Relaxed structures from a DFT study of AlAs (F-43m); under a constant hydrostatic tension of 2 GPa, in tension along [100]

They can include metastable forms, forms that only their symmetry keeps from distorting, and reference structures, such as a clean host or a free molecule. Many lattices were held, and may come from another functional.

The crystal (AlAs), relaxed in r2SCAN with its tensile strain held at 1% and its other strains free, under a hydrostatic tension of 2 GPa:
{"group": "I-4m2", "cell": {"a": 4.038, "c": 5.786}, "sites": [["Al", "2a", 0, 0, 0], ["As", "2d", 0, 0.5, 0.75]]}

The crystal (AlAs), relaxed in r2SCAN with its tensile strain held at 2.5% and its other strains free, under a hydrostatic tension of 2 GPa:
{"group": "I-4m2", "cell": {"a": 4.021, "c": 5.872}, "sites": [["Al", "2a", 0, 0, 0], ["As", "2d", 0, 0.5, 0.75]]}

The crystal (AlAs), relaxed in r2SCAN with its tensile strain held at 5% and its other strains free, under a hydrostatic tension of 2 GPa:
{"group": "I-4m2", "cell": {"a": 3.995, "c": 6.015}, "sites": [["Al", "2a", 0, 0, 0], ["As", "2d", 0, 0.5, 0.75]]}

The crystal (AlAs), relaxed in r2SCAN with its tensile strain held at 7.5% and its other strains free, under a hydrostatic tension of 2 GPa:
{"group": "I-4m2", "cell": {"a": 3.973, "c": 6.158}, "sites": [["Al", "2a", 0, 0, 0], ["As", "2d", 0, 0.5, 0.75]]}

The crystal (AlAs), relaxed in r2SCAN with its tensile strain held at 10% and its other strains free, under a hydrostatic tension of 2 GPa:
{"group": "I-4m2", "cell": {"a": 3.951, "c": 6.301}, "sites": [["Al", "2a", 0, 0, 0], ["As", "2d", 0, 0.5, 0.75]]}

The crystal (AlAs), relaxed in r2SCAN with its tensile strain held at 12.5% and its other strains free, under a hydrostatic tension of 2 GPa:
{"group": "I-4m2", "cell": {"a": 3.935, "c": 6.444}, "sites": [["Al", "2a", 0, 0, 0], ["As", "2d", 0, 0.5, 0.75]]}

The crystal (AlAs), relaxed in r2SCAN with its tensile strain held at 15% and its other strains free, under a hydrostatic tension of 2 GPa:
{"group": "I-4m2", "cell": {"a": 3.921, "c": 6.588}, "sites": [["Al", "2a", 0, 0, 0], ["As", "2d", 0, 0.5, 0.75]]}

The crystal (AlAs), relaxed in r2SCAN with its tensile strain held at 17.5% and its other strains free, under a hydrostatic tension of 2 GPa:
{"group": "I-4m2", "cell": {"a": 3.91, "c": 6.731}, "sites": [["Al", "2a", 0, 0, 0], ["As", "2d", 0, 0.5, 0.75]]}

The crystal (AlAs), relaxed in r2SCAN with its tensile strain held at 20% and its other strains free, under a hydrostatic tension of 2 GPa:
{"group": "I-4m2", "cell": {"a": 3.903, "c": 6.874}, "sites": [["Al", "2a", 0, 0, 0], ["As", "2d", 0, 0.5, 0.75]]}

The crystal (AlAs), relaxed in r2SCAN with its tensile strain held at 22.5% and its other strains free, under a hydrostatic tension of 2 GPa:
{"group": "I-4m2", "cell": {"a": 3.898, "c": 7.017}, "sites": [["Al", "2a", 0, 0, 0], ["As", "2d", 0, 0.5, 0.75]]}

The crystal (AlAs), relaxed in r2SCAN with its tensile strain held at 25% and its other strains free, under a hydrostatic tension of 2 GPa:
{"group": "I-4m2", "cell": {"a": 3.895, "c": 7.16}, "sites": [["Al", "2a", 0, 0, 0], ["As", "2d", 0, 0.5, 0.75]]}

The crystal (AlAs), relaxed in r2SCAN with its tensile strain held at 27.5% and its other strains free, under a hydrostatic tension of 2 GPa:
{"group": "I-4m2", "cell": {"a": 3.892, "c": 7.304}, "sites": [["Al", "2a", 0, 0, 0], ["As", "2d", 0, 0.5, 0.75]]}

The crystal (AlAs), relaxed in r2SCAN with its tensile strain held at 30% and its other strains free, under a hydrostatic tension of 2 GPa:
{"group": "I-4m2", "cell": {"a": 3.89, "c": 7.447}, "sites": [["Al", "2a", 0, 0, 0], ["As", "2d", 0, 0.5, 0.75]]}

The crystal (AlAs), relaxed in r2SCAN with its tensile strain held at 32.5% and its other strains free, under a hydrostatic tension of 2 GPa:
{"group": "I-4m2", "cell": {"a": 3.889, "c": 7.59}, "sites": [["Al", "2a", 0, 0, 0], ["As", "2d", 0, 0.5, 0.75]]}

The crystal (AlAs), relaxed in r2SCAN with its tensile strain held at 37.5% and its other strains free, under a hydrostatic tension of 2 GPa:
{"group": "I-4m2", "cell": {"a": 3.861, "c": 7.877}, "sites": [["Al", "2a", 0, 0, 0], ["As", "2d", 0, 0.5, 0.75]]}

The crystal (AlAs), relaxed in r2SCAN with its tensile strain held at 40% and its other strains free, under a hydrostatic tension of 2 GPa:
{"group": "I-4m2", "cell": {"a": 3.825, "c": 8.02}, "sites": [["Al", "2a", 0, 0, 0], ["As", "2d", 0, 0.5, 0.75]]}

The crystal (AlAs), relaxed in r2SCAN with its tensile strain held at 35% and its other strains free, under a hydrostatic tension of 2 GPa:
{"group": "I-4m2", "cell": {"a": 3.873, "c": 7.733}, "sites": [["Al", "2a", 0, 0, 0], ["As", "2d", 0, 0.5, 0.75]]}

The crystal (AlAs), relaxed in PBEsol with its tensile strain held at 1% and its other strains free, under a hydrostatic tension of 2 GPa:
{"group": "I-4m2", "cell": {"a": 4.04, "c": 5.788}, "sites": [["Al", "2a", 0, 0, 0], ["As", "2d", 0, 0.5, 0.75]]}

The crystal (AlAs), relaxed in PBEsol with its tensile strain held at 2.5% and its other strains free, under a hydrostatic tension of 2 GPa:
{"group": "I-4m2", "cell": {"a": 4.022, "c": 5.874}, "sites": [["Al", "2a", 0, 0, 0], ["As", "2d", 0, 0.5, 0.75]]}

The crystal (AlAs), relaxed in PBEsol with its tensile strain held at 5% and its other strains free, under a hydrostatic tension of 2 GPa:
{"group": "I-4m2", "cell": {"a": 3.995, "c": 6.017}, "sites": [["Al", "2a", 0, 0, 0], ["As", "2d", 0, 0.5, 0.75]]}

The crystal (AlAs), relaxed in PBEsol with its tensile strain held at 7.5% and its other strains free, under a hydrostatic tension of 2 GPa:
{"group": "I-4m2", "cell": {"a": 3.971, "c": 6.161}, "sites": [["Al", "2a", 0, 0, 0], ["As", "2d", 0, 0.5, 0.75]]}

The crystal (AlAs), relaxed in PBEsol with its tensile strain held at 10% and its other strains free, under a hydrostatic tension of 2 GPa:
{"group": "I-4m2", "cell": {"a": 3.948, "c": 6.304}, "sites": [["Al", "2a", 0, 0, 0], ["As", "2d", 0, 0.5, 0.75]]}

The crystal (AlAs), relaxed in PBEsol with its tensile strain held at 12.5% and its other strains free, under a hydrostatic tension of 2 GPa:
{"group": "I-4m2", "cell": {"a": 3.93, "c": 6.447}, "sites": [["Al", "2a", 0, 0, 0], ["As", "2d", 0, 0.5, 0.75]]}

The crystal (AlAs), relaxed in PBEsol with its tensile strain held at 15% and its other strains free, under a hydrostatic tension of 2 GPa:
{"group": "I-4m2", "cell": {"a": 3.914, "c": 6.59}, "sites": [["Al", "2a", 0, 0, 0], ["As", "2d", 0, 0.5, 0.75]]}

The crystal (AlAs), relaxed in PBEsol with its tensile strain held at 17.5% and its other strains free, under a hydrostatic tension of 2 GPa:
{"group": "I-4m2", "cell": {"a": 3.902, "c": 6.734}, "sites": [["Al", "2a", 0, 0, 0], ["As", "2d", 0, 0.5, 0.75]]}

The crystal (AlAs), relaxed in PBEsol with its tensile strain held at 20% and its other strains free, under a hydrostatic tension of 2 GPa:
{"group": "I-4m2", "cell": {"a": 3.892, "c": 6.877}, "sites": [["Al", "2a", 0, 0, 0], ["As", "2d", 0, 0.5, 0.75]]}

The crystal (AlAs), relaxed in PBEsol with its tensile strain held at 22.5% and its other strains free, under a hydrostatic tension of 2 GPa:
{"group": "I-4m2", "cell": {"a": 3.884, "c": 7.02}, "sites": [["Al", "2a", 0, 0, 0], ["As", "2d", 0, 0.5, 0.75]]}

The crystal (AlAs), relaxed in PBEsol with its tensile strain held at 25% and its other strains free, under a hydrostatic tension of 2 GPa:
{"group": "I-4m2", "cell": {"a": 3.878, "c": 7.163}, "sites": [["Al", "2a", 0, 0, 0], ["As", "2d", 0, 0.5, 0.75]]}

The crystal (AlAs), relaxed in PBEsol with its tensile strain held at 27.5% and its other strains free, under a hydrostatic tension of 2 GPa:
{"group": "I-4m2", "cell": {"a": 3.868, "c": 7.307}, "sites": [["Al", "2a", 0, 0, 0], ["As", "2d", 0, 0.5, 0.75]]}

The crystal (AlAs), relaxed in PBEsol with its tensile strain held at 30% and its other strains free, under a hydrostatic tension of 2 GPa:
{"group": "I-4m2", "cell": {"a": 3.851, "c": 7.45}, "sites": [["Al", "2a", 0, 0, 0], ["As", "2d", 0, 0.5, 0.75]]}

The crystal (AlAs), relaxed in PBEsol with its tensile strain held at 35% and its other strains free, under a hydrostatic tension of 2 GPa:
{"group": "I-4m2", "cell": {"a": 3.797, "c": 7.737}, "sites": [["Al", "2a", 0, 0, 0], ["As", "2d", 0, 0.5, 0.75]]}

The crystal (AlAs), relaxed in PBEsol with its tensile strain held at 37.5% and its other strains free, under a hydrostatic tension of 2 GPa:
{"group": "I-4m2", "cell": {"a": 3.71, "c": 7.88}, "sites": [["Al", "2a", 0, 0, 0], ["As", "2d", 0, 0.5, 0.75]]}

The crystal (AlAs), relaxed in PBEsol with its tensile strain held at 32.5% and its other strains free, under a hydrostatic tension of 2 GPa:
{"group": "I-4m2", "cell": {"a": 3.828, "c": 7.593}, "sites": [["Al", "2a", 0, 0, 0], ["As", "2d", 0, 0.5, 0.75]]}

The crystal (AlAs), relaxed in RPBE with its tensile strain held at 1% and its other strains free, under a hydrostatic tension of 2 GPa:
{"group": "I-4m2", "cell": {"a": 4.114, "c": 5.893}, "sites": [["Al", "2a", 0, 0, 0], ["As", "2d", 0, 0.5, 0.75]]}

The crystal (AlAs), relaxed in RPBE with its tensile strain held at 2.5% and its other strains free, under a hydrostatic tension of 2 GPa:
{"group": "I-4m2", "cell": {"a": 4.097, "c": 5.98}, "sites": [["Al", "2a", 0, 0, 0], ["As", "2d", 0, 0.5, 0.75]]}

The crystal (AlAs), relaxed in RPBE with its tensile strain held at 5% and its other strains free, under a hydrostatic tension of 2 GPa:
{"group": "I-4m2", "cell": {"a": 4.073, "c": 6.126}, "sites": [["Al", "2a", 0, 0, 0], ["As", "2d", 0, 0.5, 0.75]]}

The crystal (AlAs), relaxed in RPBE with its tensile strain held at 7.5% and its other strains free, under a hydrostatic tension of 2 GPa:
{"group": "I-4m2", "cell": {"a": 4.053, "c": 6.272}, "sites": [["Al", "2a", 0, 0, 0], ["As", "2d", 0, 0.5, 0.75]]}

The crystal (AlAs), relaxed in RPBE with its tensile strain held at 10% and its other strains free, under a hydrostatic tension of 2 GPa:
{"group": "I-4m2", "cell": {"a": 4.034, "c": 6.418}, "sites": [["Al", "2a", 0, 0, 0], ["As", "2d", 0, 0.5, 0.75]]}

The crystal (AlAs), relaxed in RPBE with its tensile strain held at 12.5% and its other strains free, under a hydrostatic tension of 2 GPa:
{"group": "I-4m2", "cell": {"a": 4.019, "c": 6.564}, "sites": [["Al", "2a", 0, 0, 0], ["As", "2d", 0, 0.5, 0.75]]}

The crystal (AlAs), relaxed in RPBE with its tensile strain held at 15% and its other strains free, under a hydrostatic tension of 2 GPa:
{"group": "I-4m2", "cell": {"a": 4.008, "c": 6.71}, "sites": [["Al", "2a", 0, 0, 0], ["As", "2d", 0, 0.5, 0.75]]}

The crystal (AlAs), relaxed in RPBE with its tensile strain held at 17.5% and its other strains free, under a hydrostatic tension of 2 GPa:
{"group": "I-4m2", "cell": {"a": 3.999, "c": 6.856}, "sites": [["Al", "2a", 0, 0, 0], ["As", "2d", 0, 0.5, 0.75]]}

The crystal (AlAs), relaxed in RPBE with its tensile strain held at 20% and its other strains free, under a hydrostatic tension of 2 GPa:
{"group": "I-4m2", "cell": {"a": 3.993, "c": 7.001}, "sites": [["Al", "2a", 0, 0, 0], ["As", "2d", 0, 0.5, 0.75]]}

The crystal (AlAs), relaxed in RPBE with its tensile strain held at 22.5% and its other strains free, under a hydrostatic tension of 2 GPa:
{"group": "I-4m2", "cell": {"a": 3.988, "c": 7.147}, "sites": [["Al", "2a", 0, 0, 0], ["As", "2d", 0, 0.5, 0.75]]}

The crystal (AlAs), relaxed in RPBE with its tensile strain held at 25% and its other strains free, under a hydrostatic tension of 2 GPa:
{"group": "I-4m2", "cell": {"a": 3.987, "c": 7.293}, "sites": [["Al", "2a", 0, 0, 0], ["As", "2d", 0, 0.5, 0.75]]}

The crystal (AlAs), relaxed in RPBE with its tensile strain held at 27.5% and its other strains free, under a hydrostatic tension of 2 GPa:
{"group": "I-4m2", "cell": {"a": 3.986, "c": 7.439}, "sites": [["Al", "2a", 0, 0, 0], ["As", "2d", 0, 0.5, 0.75]]}

The crystal (AlAs), relaxed in RPBE with its tensile strain held at 30% and its other strains free, under a hydrostatic tension of 2 GPa:
{"group": "I-4m2", "cell": {"a": 3.982, "c": 7.585}, "sites": [["Al", "2a", 0, 0, 0], ["As", "2d", 0, 0.5, 0.75]]}

The crystal (AlAs), relaxed in RPBE with its tensile strain held at 32.5% and its other strains free, under a hydrostatic tension of 2 GPa:
{"group": "I-4m2", "cell": {"a": 3.975, "c": 7.731}, "sites": [["Al", "2a", 0, 0, 0], ["As", "2d", 0, 0.5, 0.75]]}

The crystal (AlAs), relaxed in RPBE with its tensile strain held at 37.5% and its other strains free, under a hydrostatic tension of 2 GPa:
{"group": "I-4m2", "cell": {"a": 3.942, "c": 8.022}, "sites": [["Al", "2a", 0, 0, 0], ["As", "2d", 0, 0.5, 0.75]]}

The crystal (AlAs), relaxed in RPBE with its tensile strain held at 40% and its other strains free, under a hydrostatic tension of 2 GPa:
{"group": "I-4m2", "cell": {"a": 3.878, "c": 8.168}, "sites": [["Al", "2a", 0, 0, 0], ["As", "2d", 0, 0.5, 0.75]]}

The crystal (AlAs), relaxed in RPBE with its tensile strain held at 35% and its other strains free, under a hydrostatic tension of 2 GPa:
{"group": "I-4m2", "cell": {"a": 3.959, "c": 7.877}, "sites": [["Al", "2a", 0, 0, 0], ["As", "2d", 0, 0.5, 0.75]]}
